Sb2AsO8P (space group P-1) by DFT-r2SCAN -> net magnetic moment 0.0 μB per atom
K2Ge2O3 (space group R-3m) by DFT-HSE06 -> volume 19 Å³ per atom
Tc4LaSi2 (space group Cmmm) by DFT-r2SCAN -> volume 17 Å³ per atom
BaAsS3 (space group P21/c) by DD-r2SCANH with spin-orbit coupling -> excess of the least direct gap over the band gap by DD-r2SCANH 0.09 eV
Re2Lu5C7 (space group Cmmm) by PBEsol, Reuss's bound at 300 K -> Reuss bulk modulus at 300 K by PBEsol 173.4 GPa
copper(I) gallium oxide (CuGaO2) (space group Pna21) by r2SCAN+rVV10 -> net magnetic moment 0.0 μB per atom
Mo2Al3B10 (space group P6/mmm) by anisotropic Eliashberg theory in r2SCAN -> superconducting temperature by anisotropic Eliashberg theory in r2SCAN 13.9 K
TlScO2 (space group Pmmn) by DFT-r2SCAN -> electronic permittivity 9.29, lowest optical vibration -38 cm⁻¹, highest vibration at Γ, with the longitudinal shift 607 cm⁻¹, largest principal refractive index 3.88, largest principal Born charge of Sc 4.25 e
TiO (space group Pm-3m) by DFT-r2SCAN -> root-mean-square Fermi velocity 3.34 10⁵ m/s
Sn3SrBa3Si (space group Amm2) by DFT-r2SCAN -> density 4.98 g/cm³, cohesive energy 3.53 eV/atom, states at Fermi level 0.287 per eV per atom
Ni3CoN (space group Pm-3m) by DFT-r2SCAN -> root-mean-square Fermi velocity 2.58 10⁵ m/s, excess of the majority spin's squared plasma frequency over the minority's -2.2 eV²
Hg2RaLi3 (space group P6/mmm) by DFT-r2SCAN -> least plasma energy over polarisations 4.25 eV, share of sunlight that a flat surface absorbs 26 %, plasmonic quality −ε1/ε2 at 555 nm 1.81, reflectance at 555 nm 76 %, transmittance of daylight through a film 10 nm thick 46 %, contrast of the reflectance between polarisations at 555 nm 11 points